DFT results

CO2 (P42/mnm), started as P41212 by r2SCAN → theoretical band gap 7.28 eV
orthorhombic CH2ClI (Pna2_1), under biaxial strain of +1% in the (001) plane, other dimensions fixed by PBE0 → theoretical band gap 5.40 eV
rhombohedral ordered Cd0.5Hg0.5S0.5Se0.5 (R3m) by r2SCAN (remark: doubtful: the gap is so narrow that the bands may be crossed or inverted) → theoretical band gap 0.11 eV
rhombohedral ZnPtF6 (R-3) by r2SCAN → theoretical band gap 2.71 eV
monoclinic Sc6Zr3SO2 (C2/m) by HISS+SOC → theoretical band gap 0.00 eV
rhombohedral CaCrCl6 (R-3) by LDA → theoretical band gap 0.00 eV
La2YScO6 (P21/c), +0.8% biaxial strain in the (001) plane by HSE06 → theoretical band gap 6.10 eV
hexagonal Sb2O3 (P6_3mc), at p = 12 GPa by vdW-DF → theoretical band gap 0.85 eV [experiment: Sb2O3 (senarmontite, Fd-3m) at ambient pressure: band gap = 4.2 eV]
P4Ta2O11 (P-1) by HSE12s → theoretical band gap 3.37 eV
Ca3LaRh4Sn8 (Cm) by HISS → theoretical band gap 0.00 eV
orthorhombic Ni3Cu (Pmm2) by HSE06 → theoretical band gap 0.00 eV
monoclinic MgAg2SiTeSe3 (Cc) by r2SCAN → theoretical band gap 0.00 eV